We ran DFT (PBEsol) on a neutral S vacancy defect (v_S) (site 6 of 6) in CdS6Zn5 (P3m1, no. 156) (36-atom supercell, referenced to the pure elements) and found that its energy of formation is 3.9 eV. When a neutral O vacancy defect (v_O) (site 4 of 6) in HfO8Zr3 (Amm2, no. 38) (24-atom supercell, referenced to the pure elements) is calculated with SevenNet-0 (machine-learned potential), the energy of formation is 6.0 eV. We ran PET-OMAD-S (machine-learned potential) on a neutral Ti vacancy defect (v_Ti) in C2TaTi (R-3m, no. 166) (28-atom supercell, referenced to the pure elements) and found that its energy of formation is 6.7 eV. We ran rVV10 on the neutral Hg self-interstitial (Hg_i) in montroydite (mercury monoxide) (32-atom host supercell, Hg-rich regime) and found that its energy of formation is 2.3 eV. When a neutral La vacancy defect (v_La) in Cu2InLa (Fm-3m, no. 225) (32-atom supercell, referenced to the pure elements) is calculated with DFT (PBE) (remark: doubtful: it includes the strain energy of another functional's geometry), the energy of formation is 0.9 eV. When a neutral Pt vacancy defect (v_Pt) in Li2PtSb (F-43m, no. 216) (32-atom supercell, referenced to the pure elements) is calculated with SevenNet-0 (machine-learned potential), the energy of formation is 1.1 eV. We ran MACE-MPA-0 (machine-learned potential) on a neutral O vacancy defect (v_O) (site 2 of 4) in GeO8Si3 (Pmmm, no. 47) (36-atom supercell, referenced to the pure elements) and found that its energy of formation is 6.7 eV. We ran DFT (r2SCAN) on the neutral Ir self-interstitial (Ir_i) in Br6IrRu (P-31m, no. 162) (24-atom supercell, referenced to the pure elements) (remark: doubtful: it includes the strain energy of another functional's geometry) and found that its energy of formation is 3.3 eV. We ran MACE-MPA-0 (machine-learned potential) on a neutral In interstitial in In2ScGaO6 (R3) (40-atom cell, from the pure elements) and found that its energy of formation is 4.4 eV. When the neutral N self-interstitial (N_i) in rock salt titanium(III) nitride (32-atom host supercell, N-rich regime) is calculated with LAK (remark: doubtful: it includes the strain energy of another functional's geometry), the energy of formation is 5.2 eV. We ran r²SCAN+rVV10 on a neutral Se vacancy defect (v_Se) (site 4 of 4) in PtSe8Sn3 (P-3m1, no. 164) (36-atom supercell, referenced to the pure elements) and found that its energy of formation is 1.5 eV. We ran LAK on a neutral interstitial H atom (H_i) in Ge2HfO8Sn (Cmm2, no. 35) (24-atom supercell, referenced to the pure elements) (remark: doubtful: it includes the strain energy of another functional's geometry) and found that its energy of formation is 2.0 eV. We ran PBE+D3(BJ) on the neutral Si self-interstitial (Si_i) in elemental silicon-II (32-atom supercell, referenced to the pure elements) (remark: doubtful: it includes the strain energy of another functional's geometry) and found that its energy of formation is 1.4 eV. We ran DFT (LDA) on a neutral N vacancy defect (v_N) (site 1 of 2) in CHf5N4 (R-3m, no. 166) (30-atom supercell, referenced to the pure elements) and found that its energy of formation is 4.0 eV. We ran SevenNet-0+D3(BJ) (machine-learned potential) on a neutral O vacancy defect (v_O) (6-fold site) in BST 50/50 (R3m, no. 160) (30-atom supercell, referenced to the pure elements) and found that its energy of formation is 5.1 eV. We ran DFT (PBE) on a neutral Li interstitial in Cs2PtCl6 (Fm-3m) (36-atom cell, from the pure elements) and found that its energy of formation is -1.3 eV.